Calculated properties

| Formula | Symmetry | Functional | Remark | Energy of mixing ΔE$_{mix}$ (reference states: TaNbO$_5$ and TaVO$_5$, both in space group P2/m) [meV per atom] |
|---|---|---|---|---|
| Ta$_2$NbVO$_{10}$ | Pm, No. 6 | PBE | doubtful: it includes the strain energy of another functional's geometry | 15.96 |